The reaction 1/2 S2(g) → S(surface) on Mo(100) + 2.5 S/nm² (adsorbed on the bare surface) (0.79 nm² slab cell) was studied in r²SCAN+rVV10 (remark: this method missed its lab check; r2SCAN+rVV10's magnetism here may be an artefact), where its average reaction energy from zero to this coverage equals -4.57 eV and its mean energy change of the reaction on going from 1.3 nm⁻² to this coverage equals -4.72 eV.

a 6-layer stack of BN in Ab Bc Ab Bc Ab Bc stacking (bottom-up stacking notation, uppercase anions) was studied in rev-vdW-DF2 with spin-orbit coupling (remark: not checked against measurements), where its fraction of the CBM state localized on layer 5 from the bottom equals 12 % and its fraction of the CBM state localized on layer 6 from the bottom equals 4 %.

polar Pca2₁ HfO2 with cation-site fractions of 3.12% Ca and 6.25% Nb (zero pressure, one Hf29Nb2CaO64 SQS) was studied in DFT-LDA (remark: not checked against measurements), where its one third of the trace of the optical dielectric tensor equals 5.26.

the gas-phase oxidative addition Rh(MeCp) + SiH2Cl2 → RhH(SiHCl2)(MeCp) was studied in ωB97X-D3(BJ), where its q_Hirshfeld(Rh) in the product equals 0.18 e.

A C atom (bonded to O and 2 C, and to Cu of the surface; C-O 1.44 Å, C-C 1.47 to 1.52 Å, C-surface Cu 2.05 Å) of intact adsorbed hexafluoroacetylacetone (enol) on adsorbate-free Cu (111) facet (adsorbate coverage of 1.14 per nm²) was studied in r²SCAN ΔSCF on r²SCAN+rVV10 geometries (remark: not checked against measurements), where its core-level C 1s binding-energy shift (relative to C bonded to O and 2 C in gaseous Hhfac, 1.31, 1.36 and 1.52 Å from its heavy neighbours, after adding the adsorbate-free surface's work function) equals -4.15 eV, its initial-state part of the C 1s shift (relative to C bonded to O and 2 C in gaseous Hhfac, 1.31, 1.36 and 1.52 Å from its heavy neighbours, after adding the adsorbate-free surface's work function) equals -1.04 eV and its final-state (screening) part of the C 1s shift (relative to C bonded to O and 2 C in gaseous Hhfac, 1.31, 1.36 and 1.52 Å from its heavy neighbours, after adding the adsorbate-free surface's work function) equals -3.11 eV.

Within rev-vdW-DF2 with HSE06 band edges, the point defect Si_i in As2Se3 in C2/m (each chemical potential set to the energy per atom of the pure element) (remark: a lower state may be missing; not checked against measurements) is found to have a defect formation energy at mid-gap of 0.41 eV and a preferred defect charge q with the electron chemical potential at mid-gap of 2 e.

Within r2SCAN meta-GGA, an O atom (bonded to 3 In and 1 Ga; 2.89 Å from the defect) at interstitial H (charge -1; as H on metal; nearest metals In at 1.8 Å, In at 2.2 Å, In at 2.5 Å, In at 3.0 Å and In at 3.2 Å) in amorphous oxide of In and Ga in the atomic ratio 2:1 (remark: not checked against measurements; a learned potential made the glass; usually not the lowest form at this charge; includes a lasting rearrangement of the glass; without the cell's charged background, about 0.2 eV higher per unit of positive charge; with the core hole its sign may differ) is found to have an initial-state O 1s core-level binding energy shift relative to the O average in the defect-free film of -0.11 eV and a ΔEB(O 1s, initial state) with respect to the same site in the defect-free cell of 0.02 eV.

Within transition-state theory on optB88-vdW//r²SCAN+rVV10, the reaction MoCl5 → MoCl4* + Cl* (opening one of the surface's Si-O bonds) on amorphous SiO2 after drying, with exposed, strained Si and a free OH coverage of 1.4 per nm² (1.45 nm² slab cell, gas phase at 10 Pa) (remark: r2SCAN+rVV10 missed its lab check on sticking probabilities; an upper limit; no saddle was found; one patch of a glass that a learned potential made; the slab has a lower form) is found to have a log₁₀ of the net reaction rate per surface site (s⁻¹) at 150 °C, side reactions ignored of 4.2, a log₁₀ of the net reaction rate per surface site (s⁻¹) at 250 °C, side reactions ignored of 4.1, a log₁₀ of the net reaction rate per surface site (s⁻¹) at 350 °C, side reactions ignored of 4.1 and a log₁₀ of the net reaction rate per surface site (s⁻¹) at 450 °C, side reactions ignored of 4.1.

Within ωB97M-V//ωB97X-D3(BJ), the gas-phase dissociative electron attachment e⁻ + HfCl4(NHMe2) → HfCl4⁻ + HNMe2 (remark: not checked against measurements) is found to have a thermochemical reaction threshold ΔE(0 K) of -0.02 eV.

Within B2GP-PLYP-D3(BJ)//ωB97X-D3(BJ), the gas-phase dissociative electron attachment e⁻ + CoOBr2 → CoBr2⁻ + O (remark: not checked against measurements) is found to have a thermochemical reaction threshold ΔE(0 K) of -1.76 eV.

Within transition-state theory on ωB97M-V//r²SCAN+rVV10, the reaction NH2* + ethanedithiol → C2H5S2* + NH3 (ethanedithiol = 1,2-ethanedithiol) on amorphous Si3N4 with 4.3×10¹⁴ cm⁻² NH2 and 4.3×10¹⁴ cm⁻² NH (1.16 nm² slab cell, gas phase at 10 Pa) (remark: r2SCAN+rVV10 missed its lab check on sticking probabilities; a higher saddle may lie on the way; its edge-sharing tetrahedra may be unusually reactive; one patch of a glass that a learned potential made; the saddle covers only part of the step; the slab has a lower form) is found to have an Arrhenius activation energy referenced to the adsorbed state at 250 °C of 1.06 eV, a log10(k/s⁻¹) from the adsorbed state at 250 °C of 0.8, a log kb (base 10, backward reaction, s⁻¹) at 250 °C of 12.0 and a log10 of the reaction probability at 250 °C of -8.9.

the formation of the MoCl2⁺/F⁻ ion pair in electron collisions with free MoFCl2 molecules was studied in B2GP-PLYP-D3(BJ)//ωB97X-D3(BJ) (remark: not checked against measurements), where its thermochemical reaction threshold ΔE(0 K) equals 10.43 eV.